{"compound": "InGa5AsSb5", "space_group": "Cm", "method": "DFT (r2SCAN)", "mixing enthalpy with respect to Cm Ga6AsSb5 and Cm In6AsSb5 [meV/atom]": 9.819}